trigonal SnPb₅Te₆ (space group P3̄m1, trigonal), Bi-on-Pb substitution (site 1 of 3), 1 out of 15 by HSE06 (remark: doubtful: it includes the strain energy of another functional's geometry) -> substitutional energy 1.2 eV
tetragonal AgRhCa₂N (space group P4/mmm, tetragonal), Cd-on-Ca substitution, 1 out of 12 by LDA (remark: doubtful: it includes the strain energy of another functional's geometry) -> substitutional energy 2.2 eV
L21 InAg₂Sc, Au-on-Ag substitution, 1 out of 16 by HSE06 -> substitutional energy -0.7 eV
double perovskite strontium aluminum tantalate, Ag-on-Ta substitution, 1 out of 4 by PBEsol -> substitutional energy 12.7 eV
monoclinic Bi₃SeS₃ (space group P2₁/m, monoclinic), P-on-Se substitution, 1 out of 4 by PBEsol (remark: doubtful) -> substitutional energy 0.5 eV
orthorhombic Al₆Cu₂CoIr₃ (space group Pmm2, orthorhombic), Pd-on-Cu substitution (14-fold site), 1 out of 8 by PBEsol -> substitutional energy -1.3 eV
orthorhombic RhTa (space group Pmma, orthorhombic), Ti-on-Ta substitution (site 1 of 2), 1 out of 12 by SOGGA (remark: doubtful: it includes the strain energy of another functional's geometry) -> substitutional energy -0.4 eV
BaMg2Zn2Ge2 (space group R-3m), Si substituting for Ge, 1 in 8 by HSE06 -> substitutional energy 0.4 eV
trigonal Al₄In₂N₃P₃ (space group P3m1, trigonal), Ge-on-Al substitution (site 4 of 4), 1 out of 12 by r2SCAN+rVV10 (remark: doubtful: it includes the strain energy of another functional's geometry) -> substitutional energy 1.7 eV
rhombohedral β-CuCNS, Fe-on-Cu substitution, 1 out of 8 by r2SCAN -> substitutional energy 0.6 eV
YVO4 (space group I41/amd), Ce substituting for Y, 1 in 6 by r2SCAN -> substitutional energy 0.6 eV
D024 Pd₃Ti (space group P6₃/mmc, hexagonal), Mn-on-Ti substitution (site 2 of 2), 1 out of 12 by r2SCAN+rVV10 (remark: doubtful: it includes the strain energy of another functional's geometry) -> substitutional energy 0.4 eV
orthorhombic Pt₂MoSi₃ (space group Pmc2₁, orthorhombic), vanadium-on-Mo substitution, 1 out of 4 by MACE-MPA-0 (machine-learned potential) -> substitutional energy 0.1 eV
monoclinic ordered Ba₂.₅Sr₂.₅Mg (space group C2/m, monoclinic), Na-on-Sr substitution (13-fold site), 1 out of 15 by HSE06 -> substitutional energy 0.2 eV
Ti2Ni (space group Fd-3m), La substituting for Ti (14-fold site), 1 in 16 by N12 (remark: doubtful: it includes the strain energy of another functional's geometry) -> substitutional energy 1.5 eV
tetragonal V₃Ti₃C₅N (space group P4/mmm, tetragonal), P-on-C substitution (site 3 of 3), 1 out of 20 by r2SCAN (remark: doubtful: the cells may be in different spin or electronic states, so their differences needn't come from the stated change) -> substitutional energy 1.7 eV